Within rev-vdW-DF2, Co(C5H7O2)2 at the bare Cu(111) surface (coverage 0.67 per nm², intact) is found to have a shortest bond from adsorbate Co to surface Cu of 2.66 Å.